Calculated properties

| crystal | space group | system | theory | result |
|---|---|---|---|---|
| CuIn3Se5 | P1 | - | strained cells' stresses (r2SCAN+rVV10) | longitudinal elastic constant c$_{l}$ (input to AMSET) 63 GPa |
| Al$_{4}$Si$_{3}$O$_{12}$ | #122 | - | r2SCAN | formation energy per atom -3.2 eV/atom |
| Cu$_{3}$CsO$_{2}$ | #164 | temperature: 600, bands: hse06, carriers: holes, doping: 19 | AMSET without the carriers' screening of phonons (r2SCAN's bands fitted to HSE06's, with spin-orbit coupling) | thermoelectric power from AMSET for 10¹⁹ holes/cm³ at 600 K 507 μV K⁻¹; peak thermoelectric power factor (PF) for holes calculated with AMSET at 600 K 4.9 μW/(cm K²); p-type PF_max (AMSET, best axis, 600 K) 7.4 μW/(cm K²); ratio of the maximum p-type power factor along the best axis to the worst-axis power factor at the same carrier concentration (AMSET, 600 K) 818.0; dimensionless figure of merit at 600 K, optimized over hole concentration, for an assumed phonon thermal conductivity 0.24 |
| SbN | #62 | - | r2SCAN+D4 | magnetization M 0.0 μ_B/atom |
| AgCd2GaSe2S2 | Cm | (001) surface | r2SCAN+rVV10 | surface energy per unit area 0.4 J m⁻² |
| MgBeBN | P-3m1 | (0001) surface | r2SCAN | surface energy per unit area 1.6 J m⁻² |
| Sc4TiTaMo4C10 | R3m | - | isotropic Eliashberg theory in r2SCAN | superconducting critical temperature T$_{c}$ from the isotropic Eliashberg equations 37.6 K |
| CdCsAs | #194 | - | r2SCAN+rVV10 with independent particles and HSE06's gap, at long wavelengths | independent-particle birefringence Δn in the long-wavelength limit 1.288; static refractive index in the independent-particle approximation 3.20 |
| AlAgGe$_{2}$P$_{4}$ | #121 | - | HSE06 | formation energy per atom -0.2 eV/atom |
| Ca2Sc4SiS5 | P2/m | (101) surface | r2SCAN | surface energy per unit area 0.7 J m⁻² |
| InPSe2S2 | P-1 | - | r2SCAN+rVV10 | volume 25 Å³/atom |
| MoGeSi | #153 | - | r2SCAN | magnetization M 0.0 μ_B/atom |